formula; system; theory; remark; core-level C 1s binding-energy shift (relative to C bonded to 3 H and Si in gaseous SiMe2(OMe)2) [eV]; initial-state part of the C 1s shift (relative to C bonded to 3 H and Si in gaseous SiMe2(OMe)2) [eV]; final-state (screening) part of the C 1s shift (relative to C bonded to 3 H and Si in gaseous SiMe2(OMe)2) [eV]
α-cristobalite SiO2 (101) with silanol number αOH = 4.9 nm⁻² (single silanols); "C atom (in a molecule with no bond to the surface; bonded to 3 H and Si; one of 2 alike) of intact adsorbed SiMe2(OMe)2, coverage 0.61 × 10¹⁴ cm⁻²"; r²SCAN ΔSCF on r²SCAN+rVV10 geometries; not checked against measurements; 0.15; 0.74; -0.59